Computed values

Cu2GeSSe2 (010) surface (Imm2), 11.5 Å film
functional: r2SCAN
remark: doubtful: it includes the strain energy of another functional's geometry
specific surface energy: 0.3 J m⁻²

MnPt6Ni5 (001) surface (P2/m), 19.4 Å film
functional: r2SCAN
remark: doubtful: it includes the strain energy of another functional's geometry
specific surface energy: 1.7 J m⁻²

Pt2Au2Cu3 (P-1), (010) surface, 10.7 Å film
functional: r²SCAN+SOC
remark: doubtful: it includes the strain energy of another functional's geometry
specific surface energy: 1.4 J m⁻²

NiCu2Al (11-20) surface (R3m), 5.2 Å film
functional: HSE06
remark: doubtful: it includes the strain energy of another functional's geometry
specific surface energy: 1.5 J m⁻²

SrRh2 (10-10) surface (P63/mmc), 14.0 Å film
functional: PBEsol
specific surface energy: 1.2 J m⁻²

Hf2Ta3Si4 (100) surface (P21/c), 12.8 Å film
functional: PBEsol
specific surface energy: 2.2 J m⁻²

Rb2PdH2 (001) surface (I4/mmm), 12.7 Å film
functional: PET-OMat-S (machine-learned potential)
specific surface energy: 0.1 J m⁻²

HfIr2In (100) surface (I4/mmm), 6.4 Å film
functional: r2SCAN
specific surface energy: 2.2 J m⁻²

ordered Rb0.5K0.5ZnP (11-20) surface (P-3m1), 4.0 Å film
functional: HSE12
remark: doubtful: it includes the strain energy of another functional's geometry
specific surface energy: 0.4 J m⁻²

MoNi2Zn (P4/mmm), (110) surface, 11.1 Å film
functional: HSE06
remark: doubtful: it includes the strain energy of another functional's geometry
specific surface energy: 2.2 J m⁻²

SrMgIn3 (I-4m2), (100) surface, 7.0 Å film
functional: MACE-MPA-0 (machine-learned potential)
specific surface energy: 0.6 J m⁻²

ZrNiGe (11-20) surface (P63mc), 8.1 Å film
functional: PBEsol
specific surface energy: 2.3 J m⁻²